Simulation summary

Q: What does transition-state theory on optB88-vdW//r2SCAN+rVV10 give for bis(ethylcyclopentadienyl)ruthenium adsorbed on a full inhibitor layer of benzotriazole (bound by benzotriazole → C6H5N3*; 1.9 per nm²) on clean (0001) facet of Ru (1.57 nm² supercell, gas pressure 10 Pa) (remark: not checked against measurements; with estimated vibrations)?
A: The log10 of the equilibrium site occupancy (fraction of sites) by the intact molecule at 250 °C, neglecting reactions is -3.5.

Task: estimate the r2SCAN+rVV10 result for Ba/F co-substituted anatase TiO$_{2}$ with 1 Ba on the Ti sublattice and 2 F on the O sublattice per 16 f.u. (lowest-energy arrangement identified, zero stress, space group P-4m2) (remark: not checked against measurements).
Answer: shortest lattice parameter 3.776 angstrom, intermediate lattice parameter 3.776 angstrom, max(a, b, c) 10.151 angstrom, cell volume per formula unit 36.19 Å^3 and maximum deviation of the atoms from their ideal crystallographic positions 0.95 angstrom

Q: What does RPBE//r2SCAN+rVV10 give for the removal of one surface atom as InF3(g) on initially bare InP(110), after adsorbing 16.3 F per nm² (1.47 nm² cell) (remark: not checked against measurements; a rebuilt layer, which a real surface needn't reach; an upper bound)?
A: The energy cost of removal at the easiest site found, with any ligands abstracted from the surface is 1.88 eV.

Q: What does RPBE//r2SCAN+rVV10 give for the etch step (*O)Si(OH)3 + HCOOH(g) → *OH + Si(OCHO)(OH)3(g) (HCOOH breaking the last Si-O back bond; once the site has reacted with 2 H2O) on SiO$_{2}$(101) surface in the α-cristobalite phase with a silanol number of 4.9 OH/nm² (single silanols) (in-plane cell area of 1.63 nm²) (remark: not checked against measurements)?
A: The adsorption energy E$_{ads}$ before reaction (negative = exothermic) is -0.35 eV, the energy of the separated products relative to the separated reactants is 0.07 eV, the reaction energy E$_{rxn}$ (separated reactants to separated products, best of the sites sampled) is 0.03 eV, the ΔE (separated reactants → adsorbed products) is -0.13 eV and the desorption energy E$_{des}$ of the volatile product is 0.20 eV.

Task: estimate the r2SCAN ΔSCF result for a pair made of Li at an interstitial site and substitutional Zn in Si (silicon) (charge -1, atom: Li with 1 Zn at 2.33 Å and 9 Si at 2.50 to 2.82 Å, part of the defect) (remark: such values missed their lab check, which had only other elements; one k-point can split like atoms by about 0.3 eV).
Answer: ΔE$_{B}$(Li 1s) relative to Li_i (q = +1) -1.17 eV, initial-state contribution to the Li 1s core-level shift relative to interstitial Li in charge state +1 -1.17 eV and Li 1s XPS shift due to final-state effects (referenced to interstitial lithium in the +1 charge state) 0.00 eV

Task: estimate the r2SCAN+rVV10 result for the reaction SiH3* → SiH2* + H* (decomposition of an adsorbed fragment; the group's H moves to a surface Si atom that is three or more bonds from its site, and its Si atom bonds to a surface Si atom that is two bonds from its site) at the two atoms of one dimer (Ge-SiH3 and Ge-H) on otherwise clean Si(001)-2×1 (2.36 nm² cell) (remark: this method missed its lab check on barriers; a bare dimer is flat rather than buckled in some state; a lower path may exist; a spin crossing wasn't calculated).
Answer: activation energy 0.86 eV and reverse reaction barrier 1.58 eV

Q: What does PBE0-D3(BJ)/SMD//B3LYP-D4 with 12 explicit outer waters give for the formation of [WO$_{2}$(C$_{2}$H$_{4}$NO$_{2}$)(OH)(H$_{2}$O)] from [WO$_{2}$(OH)$_{2}$(H$_{2}$O)$_{2}$] and C$_{2}$H$_{5}$NO$_{2}$ in aqueous solution with release of 2 H$_{2}$O (ligand, in any protonation state: acetohydroxamate) (remark: not checked against measurements, and ωB97M-V/SMD's mean absolute error on binding constants is 1.8 log units)?
A: The log K at 25 °C is 7.2.

Q: What does ωB97M-V//ωB97X-D3(BJ) give for the gas-phase dissociation SiMe(NEt2)⁺ → SiMe⁺ + NEt2 (remark: not checked against measurements)?
A: The fragmentation energy at 0 K is 3.36 eV.